First-principles data

HSE06//r2SCAN+rVV10 run on F-bearing a-SiO2 + 4.1 HF(ads)/nm² in a rearranged geometry, in-plane supercell area: 1.45 nm2 (remark: a rebuilt layer, which a real surface needn't reach; one patch of a glass that a learned potential made) finished: E_VBM − E_vac for the upper half of the slab = -9.77 eV, LUMO level of the upper half of the slab relative to vacuum = -1.96 eV
a collision-limit estimate on r2SCAN-D4//PBE0-D3(BJ) run on gas-phase reaction YCl3 → YCl2 + Cl (remark: not checked against measurements) finished: log10 of the upper limit to the high-pressure-limit rate constant (s⁻¹) at 200 °C = -40.0, log10 of the upper limit to the high-pressure-limit rate constant (s⁻¹) at 300 °C = -30.0, log10 of the upper limit to the high-pressure-limit rate constant (s⁻¹) at 400 °C = -23.0
r2SCAN + harmonic transition-state theory run on regular O atom near the interface of HfO2/SiO2 on Si(001), 1.0 Å into the amorphous SiO2 from interface 1, the upper (001) face of Si against SiO2, total charge +1, reaction: H in a bond of the channel → H on the interface's O (remark: one path at one site in one model; the reactants have a lower arrangement; only H's modes are counted; no tunnelling; not checked against measurements) finished: kH/kD for the forward reaction at 125 °C = 2.5, kH/kD for the forward reaction at 400 °C = 1.8
harmonic transition-state theory on optB88-vdW//rev-vdW-DF2 run on the reaction CF3C(O)2CHC(CF3)O* → hfac* + O* on Cu(111), hfac: hexafluoroacetylacetonate (remark: the same calculation in rev-vdW-DF2 missed its lab check on barriers) finished: log10 of the rate constant of the forward reaction in s⁻¹ at 200 °C = 10.0, log10 of the rate constant of the forward reaction in s⁻¹ at 300 °C = 10.6, log10 of the rate constant of the forward reaction in s⁻¹ at 400 °C = 11.1, 300 °C reverse rate constant per site at unit coverages, log10(k/s⁻¹) = 9.9
transition-state theory on rev-vdW-DF2//r2SCAN+rVV10 run on otherwise H-terminated Ge(110), reaction NH3(g) → NH2* + H* (dissociative adsorption) at two bonded surface atoms (bare Ge and bare Ge), 1.36 nm² simulation cell (remark: r2SCAN+rVV10 missed its lab check on barriers) finished: log10 of the number of barrier crossings per second per free site from the gas at 1 Torr, 300 °C = -2.4, log10 of the number of barrier crossings per second per free site from the gas at 1 Torr, 400 °C = -1.8, log10 of the number of barrier crossings per second per free site from the gas at 1 Torr, 500 °C = -1.3, common logarithm of the rate constant in s⁻¹ for the adsorbed reactant to cross the barrier at 300 °C = 0.2, common logarithm of the rate constant in s⁻¹ for the adsorbed reactant to cross the barrier at 400 °C = 2.1, common logarithm of the rate constant in s⁻¹ for the adsorbed reactant to cross the barrier at 500 °C = 3.5
ωB97M-V/SMD//B3LYP-D4 run on aqueous-phase germanium–oxygen bond cleavage by HF in germanium modeled as the GeH(GeH3)2–OH cluster, 3 added explicit waters, c(etchant) = 1 mol/L, along the associative path (remark: this method missed its lab check) finished: Gibbs energy of activation at 25 °C taken as the largest increase from the reactants or any preceding minimum = 65.6 kJ/mol, base-10 logarithm of the per-bond Eyring rate in s⁻¹ at 25 °C and an etchant concentration of 1 mol L⁻¹ = 1.3, dilute-limit log k at 25 °C (k = second-order Eyring rate constant per bond in M⁻¹ s⁻¹) = 1.3
r2SCAN+rVV10 run on Mo(110), with half a layer of O in threefold hollows (2×1), surface Mo atom (bonded to 2 O and 10 Mo, and to O of the adsorbate; 1.1 Å below the adsorbate-free surface's top heavy atom) beside intact adsorbed OH, coverage 0.89 per nm² finished: d_min(Mo–O) = 2.04 Å, distance from Mo to its farthest bonded O neighbor = 2.06 Å, Mo-Mo bond length (min) = 2.68 Å, largest bond length d(Mo–Mo) = 3.17 Å, Mo–O(ads) bond length = 2.24 Å
one-shot HSE06 on r2SCAN+rVV10 orbitals and geometries run on substrate-free film of 10 cation layers cut parallel to (11-20) from a wurtzite-type AlN crystal (P63mc), each surface carrying 3 added H2O per 27 Å² (remark: this method missed its lab check; sensitive to the arrangement of H; the k-mesh can miss a band edge) finished: ionization energy from the bulk VBM averaged over both surfaces = 6.77 eV